DFT results

With BEEF-vdW, we obtain for Y_Ca in CaC2N2S2 (space group C2/c) (25% Y-doped) (remark: doubtful) a net magnetic moment of the simulation cell (spin only) of 0.999 Bohr magnetons.

Calculations on V_Zn^0 in MnZnTi2O6 (space group R3) (40-atom host supercell) with r2SCAN+rVV10 yield a net magnetic moment of the simulation cell (spin only) of 18 Bohr magnetons and a largest local magnetic moment (spin contribution) of 4.195 Bohr magnetons.

Calculations on V_Bi^0 in BiN9 (space group P-1) (40-atom host supercell) with r²SCAN yield a net magnetic moment of the simulation cell (spin only) of 3 Bohr magnetons and a largest local magnetic moment (spin contribution) of 0.226 Bohr magnetons.

With WC, we obtain for V_Cu^0 in a sheet of copper(II) sulfate (24-atom host supercell) a net magnetic moment of the simulation cell (spin only) of 1 Bohr magnetons and a largest local magnetic moment (spin contribution) of 0.549 Bohr magnetons.

With LDA, we obtain for As_S in MgZnS2 (space group P-4m2) (1/16 substitution) a net magnetic moment of the simulation cell (spin only) of 1 Bohr magnetons and a largest local magnetic moment (spin contribution) of 0.668 Bohr magnetons.

With r²SCAN, we obtain for a neutral O interstitial in Mg6MnO8 (space group Fm-3m) (30-atom cell) a net magnetic moment of the simulation cell (spin only) of 6 Bohr magnetons and a largest local magnetic moment (spin contribution) of 2.622 Bohr magnetons.

With r²SCAN, we obtain for Cs_Sr^0 in cesium strontium fluoride (space group P4/mbm) (40-atom host supercell) a net magnetic moment of the simulation cell (spin only) of 1 Bohr magnetons and a largest local magnetic moment (spin contribution) of 0.170 Bohr magnetons.

Calculations on Ce_Ta in tantala (space group Pmmn) (12.5% Ce-doped) with HSE06 (remark: doubtful) yield a net magnetic moment of the simulation cell (spin only) of 0.000 Bohr magnetons and a largest local magnetic moment (spin contribution) of 0.083 Bohr magnetons.